DFT results

| crystal | space group | method | largest phonon frequency in the Brillouin zone [cm-1] | highest zone-center longitudinal optical phonon frequency [cm-1] | average phonon frequency ⟨ω⟩ [cm-1] | equivalent Debye temperature for the first phonon frequency moment [K] | max. phononic bandgap width [cm-1] | zero-point energy correction [meV/atom] |
|---|---|---|---|---|---|---|---|---|
| cristobalite-type BPO4 | I-4 | r2SCAN | 1273 | 1273 | 650 | 1247 | 115 | 120.9 |